DFT results

r2SCAN+U predicts that MoCaF6 (P42/mcm, tetragonal) has a cell volume per atom of 13.3 Å³/atom.

r²SCAN gives CrSbS3 (Pnma, orthorhombic) a modulus of rigidity of 29 GPa and a Young modulus of 69 GPa.

r²SCAN gives ScSrLiAs2 (I-4m2, tetragonal) a formation energy of -1.24 eV per atom.

r²SCAN gives AuGdGe (P63mc, hexagonal) (remark: the magnetic order is undecided) a maximum atomic magnetic moment μ_max of 7.07 Bohr magnetons, a net magnetization of 0.00 T, a Fermi-level spin polarization magnitude of 0.0 % and an energy change from FM to the most stable non-FM ordering of -3 meV per magnetic atom.

r²SCAN gives Pt2Rh3Ge3 (Pbam, orthorhombic) a magnetization M of 0.00 μB/atom.

GGA-PBE predicts that smithsonite (ZnCO3) (R-3c, rhombohedral) has a formation energy of -1.40 eV per atom. Experimentally, it has a formation enthalpy of -812.78 kJ/mol (298.15 K).

HSE gives LiMn2AgAs2 (P4222) a cell volume per atom of 19.4 Å³/atom.

r²SCAN predicts that NiRb2P2 (Cmcm, orthorhombic) has a cell volume per atom of 27.8 Å³/atom.

r²SCAN predicts that Fe2Sr2BaN4 (Immm, orthorhombic) has a maximum atomic magnetic moment μ_max of 1.76 Bohr magnetons, a net magnetization of 0.00 T and an energy change from FM to the most stable non-FM ordering of -321 meV per magnetic atom.

r²SCAN gives Al3Sc2F15 (P-6m2, hexagonal) a formation energy of -3.92 eV per atom.

r²SCAN predicts that LiIrAs (P4/nmm) has a cell volume per atom of 16.2 Å³/atom.

r²SCAN predicts that Fe8N (I4/mmm, tetragonal) has a formation energy of -0.06 eV per atom. Experimentally, Fe8N (phase not stated) has a formation enthalpy of -11.286 kJ/mol, or -0.012997 eV/atom (298 K).

HSE gives CaFeO5P (C2/c, monoclinic) a cell volume per atom of 11.5 Å³/atom.

r²SCAN predicts that MnFeO4H2 (Fdd2, orthorhombic) has a formation energy of -1.56 eV per atom.

r²SCAN gives BaP2N4 (Ama2, orthorhombic) a compression modulus of 152 GPa.

r²SCAN gives Cs2H17 (Pmm2, orthorhombic) a formation energy of -0.05 eV per atom.

r2SCAN+U+rVV10 gives VSBr3 (Cmm2) a cell volume per atom of 27.3 Å³/atom.

r2SCAN+U gives MgMnC2O6 (P2/c, monoclinic) a maximum atomic magnetic moment μ_max of 4.26 Bohr magnetons, a net magnetization of 0.00 T and an energy change from FM to the most stable non-FM ordering of -6 meV per magnetic atom.

r2SCAN+U gives cubic FeAgCs2Cl6 a net magnetization of 0.00 T.

GGA-PBE predicts that ZnCuGd (Pnma, orthorhombic) has a formation energy of -0.33 eV per atom.

PBE0 gives RbBrF4 (I4/mcm, tetragonal) a magnetization M of 0.00 μB/atom.

r2SCAN+rVV10 gives BiC6F3 (P3m1) a formation energy of -0.98 eV per atom.

r²SCAN gives Gd3BSb (Pm-3m) a magnetization M of 4.38 μB/atom.

r2SCAN+U predicts that KBaCrF6 (P63mc) has a formation energy of -3.50 eV per atom.

HSE predicts that ZnCdNI (Pnma, orthorhombic) has a calculated lowest direct bandgap of 2.48 eV.

HSE gives Ca2ScAsO6 (R-3) a cell volume per atom of 11.2 Å³/atom.

HSE gives IrTeI (P21/m) a calculated lowest direct bandgap of 1.57 eV and a calculated E_gap with SO coupling of 1.29 eV.

G0W0 with the Bethe-Salpeter equation (from r2SCAN) gives quartz-type BPO4 (P3121) a lowest direct exciton energy (G0W0+BSE) of 10.12 eV and a calculated exciton binding energy Eb accounted for in the optical band gap of 1.06 eV.

r²SCAN gives KInTe2 (I-42d) a formation energy of -0.84 eV per atom.

GGA-PBE predicts that A15 PdV3 has a volumetric mass density of 7.73 g/cm^3, an energy above the lowest-energy combination of other phases of -25 meV/atom, an atomisation energy per atom of 5.10 eV per atom and an electronic DOS g(EF) of 1.72 per eV per atom.

r²SCAN predicts that Mn2CuS3 (Cmc21, orthorhombic) has a magnetization M of 0.00 μB/atom.

r2SCAN+rVV10 predicts that Mg2Rb2AsP (P4mm, tetragonal) has a cell volume per atom of 27.2 Å³/atom.